Simulation summary

Ga2MgSiN4 (space group #121), P_Si, at the chemical potential limit most favorable to the defect by r2SCAN with HSE06 band edges -> formation energy in the +1 charge state with the Fermi level at the valence band maximum -2.42 eV, formation energy in the 0 charge state with the Fermi level at the valence band maximum 1.73 eV
Ga2NiSc (space group #63), (001) slab, terminated by Ga over ScNi by r2SCAN -> workfunction 4.36 eV
bcc Nb, Nb-vacancy-assisted migration of Nb-site Ta by r2SCAN -> three-dimensional migration energy 0.57 eV, maximum saddle-point energy of jumps in which the solute moves 0.57 eV, E_a for diffusion 3.39 eV, vacancy formation energy (VFE) 2.82 eV, solute–vacancy binding energy E_b (E_b > 0 for attraction) 0.01 eV [lab value: Nb (Im-3m): activation energy of diffusion = 99.3 kcal/mol (for Ta)]
D03 WTa3 (space group #225), interstitial Ta diffusion, path: the easiest by r2SCAN on a learned potential's paths -> diffusion barrier 0.31 eV
double perovskite NbInBa2O6, V_In, at the chemical potential limit most favorable to the defect by r2SCAN with HSE06 band edges -> midgap formation energy 0.47 eV
β-SrNH, S_N by r2SCAN with HSE06 band edges (remark: further charges may be stable) -> transition level (+/−) above E_v 2.52 eV, transition level (+/−) below E_c 0.65 eV
D022 Pd3Nb (space group #139), neutral V_Pd, 2b site (0, 0, 0.5), under Pd-rich conditions by r2SCAN -> unrelaxed formation energy E_f 1.98 eV, Δμ_tot 0.0 Bohr magnetons
Zr0.25Lu0.75Ge2 (space group #63), random solid solution by r2SCAN -> ΔE_mix -2.9 meV per atom, solid-solution interaction parameter W -0.047 eV per shared site, crystallographic density D_x 8.52 g/cm3, excess volume over the linear Vegard interpolation between end members -0.4 %
ZnLaSbO (space group #129), (102) slab, terminated by ZnO over Sb, from the bulk band edges by HSE06 -> E_vac − E_VBM 3.81 eV
stannite SnCdCu2Se4 (space group #121), Sn_Cu by r2SCAN with HSE06 band edges (remark: further charges may be stable) -> ZPL (h⁺ capture at q = +1) 0.34 eV, relaxation energy E_rel (hole capture, initial charge +1) 0.14 eV, mean phonon energy of the q → q + 1 hole-capture transition with q = +1 15 meV, Huang–Rhys factor S (lower bound, hole capture, q = +1) 9.5, classical activation energy for non-radiative capture of a hole by the defect with charge +1 0.08 eV, peak photon energy emitted if hole capture by the +1 charge state is radiative 0.21 eV
ZnMg5O6 (space group #12), self-localized electron by r2SCAN (remark: no self-trapped carrier was found) -> energy gain upon self-trapping 0.00 eV
BiMgVO5 (space group P21/c), Cr on Mg's site by r2SCAN with HSE06 band edges (remark: further charges may be stable) -> number of unpaired electrons (q = +3) 1, number of unpaired electrons (q = +2) 2, number of unpaired electrons (q = +1) 3, number of unpaired electrons (q = 0) 4
PbBiO5As (space group #12), (001) slab, terminated by O over As, from the bulk band edges by r2SCAN -> conduction band minimum below the vacuum level 5.04 eV
C9H5N3 (space group #14), S_N, 4e site (0.38, 0.67, 0.72) by r2SCAN+rVV10 with HSE06 band edges -> donor level (+/0) above E_v 1.14 eV, donor level (+/0) below E_c 1.99 eV, acceptor level (0/−) above E_v 3.03 eV, acceptor level (0/−) below E_c 0.09 eV
CuAu-I AlGaAs2, V_Ga by HSE06 (remark: further charges may be stable) -> 300 K emission peak width (FWHM) for capture of a CBM electron by the -1 charge state 0.25 eV
AlLuO3 (space group #62), (001) slab, terminated by 2 O over O, from the bulk band edges by HSE06 -> conduction band minimum below the vacuum level -0.19 eV
chalcopyrite AlCuSe2 (space group #122), V_Al by r2SCAN with HSE06 band edges (remark: further charges may be stable) -> triple acceptor level (2−/3−) above E_v 1.77 eV, triple acceptor level (2−/3−) below E_c 0.50 eV
MgSrF4 (space group #36), Sc_Mg by HSE06 -> donor level (+/0) above E_v 8.17 eV, donor level (+/0) below E_c 0.96 eV, acceptor level (0/−) above E_v 8.70 eV, acceptor level (0/−) below E_c 0.43 eV
orthorhombic MgSiN2 (space group #33), C_N, Wyck. 4a, frac. coords. 0.11 0.16 0.42 by HSE06 -> donor level (+/0) above E_v 0.72 eV, donor level (+/0) below E_c 4.81 eV, acceptor level (0/−) above E_v 1.94 eV, acceptor level (0/−) below E_c 3.59 eV
In2BaO4 (space group #14), H_i by r2SCAN with HSE06 band edges -> donor level (+/0) above E_v 2.70 eV, donor level (+/0) below E_c 0.01 eV
Ga2SrS4 (space group #66), (010) slab, terminated by a half-occupied layer of Sr over S by r2SCAN -> surface energy σ 0.48 J/m²
hexagonal La2O3 (space group P-3m1), N on O's site next to Sr on La's site by r2SCAN (remark: the host may rearrange around N_O–Sr_La(+4); N_O–Sr_La(+4) may not be converged) -> metastable transition level (5+/4+) above E_v -0.61 eV
3C-SiC, C-vacancy-assisted migration of C-site B, q = +1 by RPA+ on HSE06's orbitals (remark: this method missed its lab check) -> three-dimensional diffusion barrier 5.57 eV
CdDyCsTe3 (space group #63), (011) slab, terminated by Cd over Te, from the bulk band edges by r2SCAN+rVV10 (remark: 4f levels left out) -> E_vac − E_VBM 4.86 eV
α-quartz SiO2 (space group #154), As_Si–N_O complex by r2SCAN -> metastable acceptor level (0/−) above E_v 5.34 eV
cubic Y2O3, N_O by r2SCAN with HSE06 band edges -> 300 K emission peak width (FWHM) for capture of a CBM electron by the 0 charge state 0.64 eV
InV0.75P0.25O4 (space group #63), random solid solution by HSE06 -> calculated band-gap energy 4.70 eV
La5O2NS4 (space group C2/m), Pm on La's site, site 4i at 0.08 0 0.59 by r2SCAN with HSE06 band edges (remark: 4f levels left out) -> donor level (+/0) above E_v 0.19 eV, donor level (+/0) below E_c 2.08 eV
BiSnSbO6 (space group P312), Sn vacancy by HSE06 -> transition level (−/4−) above E_v 1.05 eV, transition level (−/4−) below E_c 2.39 eV
CaF2 (space group Fm-3m), Be migration by the vacancy mechanism, fluorite-type, on Ca's site, paired with a vacancy of Ca, charge -2 by r2SCAN -> three-dimensional migration energy 1.68 eV, maximum saddle-point energy of jumps in which the solute moves 0.84 eV
Al7GaO12 (space group #148), (01-12) slab, terminated by a half-occupied layer of O over 4 O and GaAl3 by r2SCAN -> surface energy σ 2.23 J/m²
Rb2CuTaSe4 (space group Fddd), Cu on Ta's site by r2SCAN+rVV10 with HSE06 band edges -> number of unpaired electrons (q = +1) 1, number of unpaired electrons (q = -2) 2